Q: What does DFT (r2SCAN) give for TiCuNaF7 (Imma, no. 74) (element: Na)?
A: The energy above rivals once emptied of Na is 48 meV per atom.